Computed values

Q: What does TASK give for interstitial H near the interface of HfO2/SiO2 on Si(001) (2.8 Å into amorphous SiO2 from interface 3 (second SiO2/HfO2 interface), bonded to 1 O at charge +1 and to 1 Si at charge -1) (remark: one site in one model; includes a wider rearrangement of the stack; its rebonding leaves an atom further out short of a bond; the same calculation in HSE06 missed its lab check)?
A: The transition level above valence band of Si (+1/-1) is 0.29 eV.